DD-r2SCANH predicts that NaO2Cl (space group C2/c) has a calculated Eg^dir of 6.826 eV. HLE16 gives CaSc2SnO6 (space group R3) an effective mass of electrons of 1.39 m₀.